Simulation summary

## methyl-terminated amorphous SiO2 with residual OH (2.8 Si-CH3 and 1.4 OH per nm²), a model of SiOCH, reaction OH* + PhSH → SPh* + H2O (PhSH = benzenethiol), in-plane cell area 1.45 nm²
r²SCAN+rVV10 results
remark: one patch of a glass that a learned potential made; the slab may have a lower form
length of the Si-S bond created by the reaction, measured in the product: 2.12 Å